formula	symmetry	case	functional	remark	ω_max(Γ) [1/cm]
Rb4AuBr2Cl	P2/m	-	PET-OMAD-S (machine-learned potential)	without LO-TO splitting	106
orthorhombic calcium indium oxide (CaIn2O4)	Cmcm	+1.5% (100) biaxial strain	HSE	without LO-TO splitting	612
SrSF	C2/m	-	HSE	without LO-TO splitting	524
trigonal Ca3Se2Te	P-3m1	-	GGA-PBEsol	without LO-TO splitting	245
tetragonal SnTiGe2Te2	P4mm	[001] axis strained by +2.4%, remaining dimensions unchanged	HSE	without LO-TO splitting	220
tetragonal Cd-Pb-Bi compound CdPbBi2	I-42d	-	GGA-PBEsol	without LO-TO splitting	132
TaTi3C2N2	P4/mmm	-	GGA-PBEsol	without LO-TO splitting	690
rock-salt YN	-	-1.5% [001] uniaxial strain	HSE	without LO-TO splitting	260
tetragonal molybdenum ruthenium silicide (MoRuSi)	I4mm	-	GGA-PBEsol	without LO-TO splitting	373
tetragonal Ti-Pd compound TiPd2	I4/mmm	+2% [100] uniaxial strain	GGA-PBEsol	without LO-TO splitting	213
Ti3CoIr2Al6	Cmmm	at 15 GPa	PET-OMAD-S (machine-learned potential)	without LO-TO splitting	403
monoclinic InGa3As3N	Pm	+2.4% [001] uniaxial strain	r²SCAN	without LO-TO splitting	553
monoclinic Hg2Te2Se3S	Cm	+0.75% (001) biaxial strain	r²SCAN+D3(BJ)	without LO-TO splitting	306
CaBO3	P1	-	r²SCAN	without LO-TO splitting	1447
hexagonal Ca-Ag-Bi compound CaAgBi	P63mc	-	LDA	without LO-TO splitting	206
ZrIn2Ga	P4/mmm	-	GGA-PBEsol	without LO-TO splitting	192
rhombohedral magnesium cadmium oxide (MgCdO2)	R3m	-	GGA-PBEsol	without LO-TO splitting	551
trigonal Al3AsSb2	P3m1	under 2 GPa	GGA-PBEsol	without LO-TO splitting	367
tetragonal Sc-Ag compound Sc2Ag3	I4/mmm	under 10 GPa	PET-OMat-S (machine-learned potential)	without LO-TO splitting	247
cubic copper palladium phosphide (CuPdP)	F-43m	-	MACE-MPA-0 (machine-learned potential)	without LO-TO splitting	220
low-cristobalite GaPO4	-	-	r²SCAN	without LO-TO splitting	1182
CaScCu2Ge2	P-3m1	-	HSE	without LO-TO splitting	249
monoclinic Ta-W-Ru compound Ta2W2Ru	C2/m	-	r²SCAN	without LO-TO splitting	201
CoPd5GeSi2	Amm2	-	GGA-PBEsol	without LO-TO splitting	382